Computed values

Calculations on tetragonal ScGaAl<sub>2</sub>P<sub>4</sub> (space group P4/mmm) ((001) plane strained biaxially by +3%) with r2SCAN yield a density of states within about 0.2 eV of the Fermi energy of 0.247 states/eV per atom and a ⟨σ<sub>∥</sub>⟩ (tension positive) of 5.248 GPa.
With GFN1-xTB (tight binding), we obtain for trigonal ordered Ge<sub>1.5</sub>Si<sub>0.5</sub>C (space group P3m1) a density of states within about 0.2 eV of the Fermi energy of 0.325 states/eV per atom, a G<sub>H</sub> of 14.08 GPa, an aggregate Young's modulus Y (VRH) of 37.71 GPa, a C<sub>11</sub> of 109.7 GPa, a C<sub>12</sub> of 48.18 GPa and a C<sub>13</sub> of 7.30 GPa.
With PBE+D3(BJ), we obtain for rock-salt GeC (space group Fm-3m) a density of states within about 0.2 eV of the Fermi energy of 0.414 states/eV per atom and a mean magnitude of the group velocity on the Fermi surface of 6.857 10⁵ m/s.
Calculations on ZrTiNbN3 (space group Imm2) with LDA yield a density of states within about 0.2 eV of the Fermi energy of 0.404 states/eV per atom.
With r2SCAN, we obtain for rhombohedral ordered SnSi<sub>1.5</sub>Ge<sub>0.5</sub>C<sub>2</sub> (space group R3m) (+1% biaxial strain parallel to (0001), zero out-of-plane strain) a density of states within about 0.2 eV of the Fermi energy of 0.082 states/eV per atom.
Calculations on tetragonal Mn<sub>2</sub>Co<sub>2</sub>N (space group P4/mmm) ((110) plane strained biaxially by -2%) with r2SCAN yield a density of states within about 0.2 eV of the Fermi energy of 0.670 states/eV per atom, a spin polarisation in the vicinity of the Fermi level of -7.55 % and a largest on-site spin moment of 3.077 μB.
Calculations on tetragonal FeCo<sub>3</sub>PtNi<sub>3</sub> (space group P-4m2) with PBE yield a density of states within about 0.2 eV of the Fermi energy of 0.986 states/eV per atom, a spin polarisation in the vicinity of the Fermi level of -62.03 % and a largest on-site spin moment of 2.686 μB.
With PBE, we obtain for hexagonal CrTaS<sub>4</sub> (space group P-6m2) a density of states within about 0.2 eV of the Fermi energy of 0.411 states/eV per atom.
With PBEsol, we obtain for cubic Mg<sub>2</sub>PtPd (space group Fm-3m) a density of states within about 0.2 eV of the Fermi energy of 0.369 states/eV per atom and a mean magnitude of the group velocity on the Fermi surface of 7.721 10⁵ m/s.
With r2SCAN, we obtain for trigonal Ge<sub>2</sub>SbGaTe<sub>5</sub> (space group P3m1) ((0001) plane strained biaxially by -3%) (remark: doubtful) a density of states within about 0.2 eV of the Fermi energy of 0.323 states/eV per atom.
Calculations on bcc tantalum with revPBE yield a density of states within about 0.2 eV of the Fermi energy of 1.336 states/eV per atom and a mean magnitude of the group velocity on the Fermi surface of 5.945 10⁵ m/s.
With PBE, we obtain for Fe3Ni5 (space group Pmm2) (-1% biaxial strain in the (001) plane) a density of states within about 0.2 eV of the Fermi energy of 0.969 states/eV per atom, a spin polarisation in the vicinity of the Fermi level of -63.79 %, a largest on-site spin moment of 2.647 μB, a strain energy of 2.614 meV per atom and a ⟨σ<sub>∥</sub>⟩ (tension positive) of -3.531 GPa.